When Be_Ga at the inversion domain boundary with the IDB* structure on the (10-10) plane in GaN (P6_3mc) (charge -1) is calculated with r2SCAN, the Bader charge of Be (on the site nearest the fault plane) is 1.73 e, the distance from Be to its nearest atom (on the site nearest the fault plane) is 1.81 Å, the Bader charge of Be (far from the fault) is 1.74 e and the distance from Be to its nearest atom (far from the fault) is 1.829 Å.